Task: estimate the DFT (PBE) result for a free-standing 2D crystal of BiSbSe3 (space group R3m, No. 160) (2-layer slab) (remark: doubtful).
Answer: valence band maximum below the vacuum level 5.4 eV

Task: estimate the DFT (PBE) result for neutral H in an interstitial position (H_i) in Sn2GeSi5 (space group Pmm2, No. 25) (supercell of 32 atoms).
Answer: calculated HOMO-LUMO gap 0.000 eV

Q: What does r2SCAN meta-GGA give for CuPt-ordered InGaSb2(11-20) surface (space group R3m, No. 160) (6.8 Å slab)?
A: The valence band maximum below the vacuum level is 4.8 eV.

Task: estimate the LAK result for a neutral O vacancy defect (VO) (site 6 of 6) in monoclinic WO3 (space group P21/c, No. 14) (W-rich limit, 32-atom supercell) (remark: doubtful: it includes the strain energy of another functional's geometry).
Answer: ΔE_f 1.9 eV

Task: estimate the HSE06 hybrid DFT result for ZnSnO3 (space group C2/m, No. 12).
Answer: calculated band gap 3.2 eV
Experimentally, ZnSnO3 (phase not stated) has a band gap of 3.5 eV (1e+20 carriers per cm³).

Task: estimate the PBE+D3(BJ) result for a neutral W vacancy defect (VW) in TaWS3Te (space group P3m1, No. 156) (supercell of 24 atoms).
Answer: density of states within about 0.4 eV of the Fermi energy 0.542 states/eV per atom

Q: What does r2SCAN meta-GGA give for MnFe3Ni12 (space group P4/mmm, No. 123)?
A: The net magnetic moment of the simulation cell (spin only) is 21.37 μB and the max. atomic spin moment m_s is 3.519 μB.

Q: What does HSE03 give for S substituting for Cl in a sheet of YLuCl6 (1 in 24)?
A: The CBM depth below vacuum is 5.9 eV.

Task: estimate the DFT (PBEsol) result for Na4Fe2ZnCdAs4 (space group I-42m, No. 121) (remark: not the ground state).
Answer: E_form -0.2 eV/atom

Task: estimate the DFT (PBE) result for MgScAlO4(11-20) surface (space group R3m, No. 160) (8.1 Å slab).
Answer: CBM depth below vacuum 1.9 eV

Q: What does r²SCAN+SOC give for a P atom occupying a S lattice site (PS) in lautite (CuAsS) (1/8 substitution) (remark: doubtful: it includes the strain energy of another functional's geometry)?
A: The substitution energy E_sub is 0.7 eV.

Task: estimate the DFT-LDA result for a sheet of Ga2SeS (space group P63mc) (1 layer) (remark: doubtful).
Answer: CBM depth below vacuum 4.0 eV